Compound & Symmetry & Case & Method & Remark & Result \\
\hline
W & Im-3m & I trapped at a vacancy, I next to 14 W, including the vacancy's formation, I taken from I2 gas & PBEsol on rescaled r2SCAN geometries & not checked against measurements & energy of solution ΔE$_{sol}$ (ZPE not included) 4.30 eV; solution energy E$_{sol}$ with r²SCAN ZPE 4.32 eV \\
amorphous Si4O5N2 & - & one triplet O2 molecule, at one cell's lowest site, centred 2.77 Å from the nearest atom of the undisturbed glass, closest contact O to O 2.81 Å & r2SCAN on r2SCAN+rVV10 geometries & not checked against measurements; a learned potential made the glass; the search can miss sites where the gas takes an electron or reacts & solution energy E$_{sol}$ (gas-phase reference, negative = bound) 0.04 eV \\
Ti$_2$AlC & P6$_3$/mmc & bound B–vacancy pair, with the vacancy on the C site,, B next to 6 Ti, including the vacancy's formation, B taken from α-rhombohedral B, removed C referred to the pure element & RPBE on rescaled r2SCAN geometries & not checked against measurements & energy of solution ΔE$_{sol}$ (ZPE not included) 1.43 eV \\
SiBCN glass (H atomic fraction 8%, model stoichiometry Si$_{28}$B$_{24}$N$_{54}$C$_8$H$_{10}$) & - & one He atom, at one cell's lowest site, centred 3 Å from the nearest atom of the undisturbed glass, closest contact He to H 3.01 Å & r2SCAN on r2SCAN+rVV10 geometries & not checked against measurements; the glass is a bond-switching model & solution energy E$_{sol}$ (gas-phase reference, negative = bound) 0.00 eV \\
niobium carbide & Fm$\bar{3}$m & interstitial Mo atom (Mo$_\text{i}$) & PBEsol on r2SCAN geometries & not checked against measurements; the ideal crystal is unstable in this method & heat of solution of Mo from bulk molybdenum 9.59 eV \\
VN & P-6m2 & Ru on V's site & RPBE on r2SCAN geometries & not checked against measurements & defect formation energy of dissolved Ru, chemical potentials fixed by bulk Ru and bulk V 3.39 eV \\
extra Al atom in phosphosilicate glass with one P to eight Si & - & charge +1, Fermi level at mid-gap, mean over cells' lowest sites & r2SCAN & not checked against measurements; the glass is a bond-switching model & heat of solution relative to bulk Al -1.72 eV; solution energy referenced to the isolated Al atom -5.30 eV \\
amorphous Ga2O3 & - & one He atom, at one cell's lowest site, centred 2.3 Å from the nearest atom of the undisturbed glass, closest contact He to O 2.38 Å & r2SCAN on r2SCAN+rVV10 geometries & not checked against measurements; a learned potential made the glass & solution energy E$_{sol}$ (gas-phase reference, negative = bound) 0.26 eV \\